{"compound": "WF6 adsorbed on GaN(0001) with 3/4 of the surface Ga atoms capped by H", "system": "coverage 0.95 per nm², intact", "method": "RPBE-D3//r2SCAN+rVV10", "remark": "not checked against measurements; the slab has an unscreened polarization field; a bond of the surface opens", "adsorption energy (negative if bound) [eV]": -0.42}
{"compound": "trisilylamine adsorbed on bare hexagonal La2O3(0001)", "system": "coverage 0.83 per nm², intact", "method": "rev-vdW-DF2//r2SCAN+rVV10", "remark": "not checked against measurements", "adsorption energy (negative if bound) [eV]": -0.90}